At the PBE0 level, Hg3Zn3Te5Se (space group P31m, no. 157) (remark: doubtful: it includes the strain energy of another functional's geometry) shows a mixing energy relative to HgZnSe2 and HgZnTe2 in the P3m1 structure of 9.963 meV per atom.
Experiment gives NbN (phase not stated) a work function of 3.92 eV. At the r2SCAN level, delta′-NbN(10-10) (space group P63/mmc, no. 194) (d_slab = 5.0 Å) shows a WF of 4.23 eV.
According to r2SCAN, a nanosheet of TiSn2S6 (space group C2/m, no. 12) (2 layers thick) has a conduction band minimum below the vacuum level of 5.89 eV.
According to PBE+D3(BJ), a bismuth-for-selenium substitution (Bi_Se) (next to 3 Mo) in TaMoSe4 (space group P-6m2, no. 187) (1 of 16 replaced) has a ΔE_sub of 1.90 eV.
According to PBEsol, an oxygen-for-nitrogen substitution (O_N) (site 3 of 3) in GaAl5N3P3 (space group Cm, no. 8) (1 of 9 replaced) has a lattice parameter along the a axis of 12.54 Å, a cell parameter along the b axis of 3.489 Å, a lattice parameter c of 8.533 Å, a mean dopant-site bond length (CN = 4) of 2.037 Å and a relative variation of the volume per atom of 0.518 %.
According to PBEsol, a bismuth-for-sulfur substitution (Bi_S) in a sheet of GaS (1 of 18 replaced) (remark: doubtful) has a WF of 5.48 eV.
As measured, C (Fd-3m) has a bulk modulus of 443 GPa (diamond). According to MEAM (force field), diamond (C) has a bulk modulus B of 445 GPa.
At the r2SCAN+rVV10 level, a zirconium-for-scandium substitution (Zr_Sc) (site 2 of 2) in Sc2Au2SnGe (space group P-4m2, no. 115) (1 of 8 replaced) (remark: doubtful: it includes the strain energy of another functional's geometry) shows a ΔE_sub of 1.07 eV.
According to PBEsol, TaZrN(100) (space group P4/nmm, no. 129) (d_slab = 7.7 Å) has a WF of 3.88 eV.
At the PBEsol level, Nb2Cr2CN(010) (space group P21/m, no. 11) (d_slab = 6.1 Å) (remark: doubtful: a missing or small moment may come from starting with too little spin, or none) shows a surface energy of 3.32 J/m^2.
At the PBE level, PtTe(11-20) (space group R-3m, no. 166) (d_slab = 7.9 Å) shows a mean nearest-neighbour (NN) spacing of 2.606 Å, a film thickness (nucleus to nucleus) of 6.253 Å and a shortest interatomic distance of 2.593 Å.
According to r2SCAN, a neutral indium vacancy defect (Vac_In) in rock-salt InN (nitrogen-rich, 32 atoms/cell) has a defect formation energy of 4.58 eV.